formula, space group, case, method, 50% thermal conductivity accumulation frequency at 100 nm grain size [1/cm], 90% thermal conductivity accumulation frequency at 100 nm grain size [1/cm]
FO2Ru, Pnna, T/K = 300, r²SCAN, 71, 232
Ba3ZnSb2O9, P-3m1, at 600 K, r²SCAN, 74, 279
BaCaMgPSb, Cmc2_1, T/K = 300, r2SCAN+rVV10, 53, 177
N12NpPa6, R-3, T/K = 600, r²SCAN, 68, 183